First-principles data

With r2SCAN+rVV10, we obtain for CsTiSe2 (cesium titanium selenide) [C2/c] a ΔHf of -1.47 eV per atom. With r2SCAN, we obtain for W2Co intermetallic [I4/mcm] a ΔHf of 0.11 eV per atom.